Simulation summary

## Rb4Hf2ZrSn2O12 (space group P-3m1)
r²SCAN results
hydrogenic donor ionization energy E_D: 59.7 meV
hydrogenic donor radius: 8.5 Å
static relative permittivity ε_r screening a point charge: 14.4